Calculated properties

[DFT (r2SCAN)] substitutional nitrogen impurity (N_O) in low-density (5.53 g cm⁻³) amorphous InGaZnO4, on a host O site, original nearest neighbours Zn (1.84 Å), Zn (1.87 Å) and In (2.11 Å) (remark: a learned potential made the glass; not checked against measurements, and a related check on crystals missed; the RPA puts such levels lower in energy; one site in one model; may include the glass's own relaxation): transition level (-/+) below Ec = 0.49 eV